Simulation summary

## Ti12NiGa3 in Pmmm
DFT (r2SCAN) results
g(EF): 0.72 per eV per atom

## SrNiRhAs2 in I-4m2
DFT (r2SCAN) results
absolute value of eQV_zz/h at the nickel nucleus: 6.77 MHz
max. NQR freq. (Ni): 3.38 MHz
Vzz at the Rh nucleus: 2.57 ×10²¹ V/m²
quadrupole asymmetry parameter for rhodium: 0.00
Vzz at the As nucleus: 3.98 ×10²¹ V/m²
quadrupole asymmetry parameter for arsenic: 0.01

## Sr2IrPdGa4 in Amm2
DFT (r2SCAN) results
average Bader volume per Sr atom: 19.7 Å3
average Bader volume per Ir atom: 26.2 Å3
average Bader volume per Pd atom: 23.3 Å3
average Bader volume per Ga atom: 21.0 Å3

## Sr3RhSb3 in C2/m
r²SCAN+rVV10 results
cell volume per atom: 30.2 Å^3/atom

## Ba2PtGe in R3m
r²SCAN+rVV10 results
bare Drude plasma energy: 2.40 eV
smallest principal Drude plasma energy ħω_p: 1.19 eV
energy of the lowest plasmon mode: 9.21 eV
localized surface plasmon resonance quality factor −ε1/ε2 at 633 nm: 0.80
percentage of solar radiation absorbed by an opaque slab: 50 %
T_lum (film thickness 10 nm): 57 %

## NdPdSn in Pnma
DFT (r2SCAN) results
elastic stiffness constant C11: 132 GPa
elastic stiffness constant C12: 51.7 GPa
elastic stiffness constant C13: 63.4 GPa
elastic stiffness constant C22: 148 GPa
elastic stiffness constant C23: 87.2 GPa
elastic stiffness constant C33: 137 GPa

## LaAgSn2 in Cmcm
DFT (r2SCAN) results
interband ε2 at 0.5 eV: 73
interband ε2 at 0.75 eV: 53
interband ε2 at 1 eV: 32
interband ε2 at 1.25 eV: 26
interband ε2 at 1.5 eV: 23
interband ε2 at 2 eV: 19

## Y3RhAu in P-1
DFT (r2SCAN) results
Bader partial charge averaged over Y sites: 1.47 e
Bader partial charge averaged over Rh sites: -2.32 e
Bader partial charge averaged over Au sites: -2.08 e

## HfPd4Zn2Sn in P4/mmm
DFT (r2SCAN) results
Hf 5d orbital occupancy per atom: 2.9
centre of gravity of the occupied Hf 5d states with respect to the Fermi energy: -3.22 eV
Pd 4d orbital occupancy per atom: 9.4
centre of gravity of the occupied Pd 4d states with respect to the Fermi energy: -3.77 eV
Zn 3d orbital occupancy per atom: 10
centre of gravity of the occupied Zn 3d states with respect to the Fermi energy: -7.61 eV

## Ca2LaCu2Zn2Si4 in Immm
DFT (r2SCAN) results
optical reflectivity R at 450 nm: 51 %
optical reflectivity R at 550 nm: 42 %
optical reflectivity R at 633 nm: 42 %
optical reflectivity R at 650 nm: 43 %

## Y3Al3Si in Imm2
DFT (r2SCAN) results
average Bader volume per Y atom: 18.2 Å3
average Bader volume per Al atom: 25.0 Å3
average Bader volume per Si atom: 32.5 Å3

## WFe2Zn in Fm-3m
DFT (r2SCAN) results
Drude plasma frequency: 3.32 eV
vF,rms: 4.35 ×10⁵ m/s
interconnect figure of merit ρλ: 20.2 ×10⁻¹⁶ Ω m²

## Bi2(SO4)3 in R-3c
DFT (r2SCAN) results
Bader partial charge averaged over Bi sites: 2.26 e
Bader partial charge averaged over S sites: 4.11 e
Bader partial charge averaged over O sites: -1.40 e

## Zr4BiSbP2 in P-6m2
DFT (r2SCAN) results
CIE L*: 74
CIE 1976 a* coordinate: -1
CIELAB yellow-blue coordinate b*: 2
chroma (C*ab): 2

## Zr2NiPdSn2 in Pm
DFT (r2SCAN) results
cell volume per atom: 20.2 Å^3/atom

## TiSi2 in Pnma
DFT (r2SCAN) results
first-neighbor distance r(Si–Si): 2.42 Å
Ti–Si nearest-neighbor distance: 2.60 Å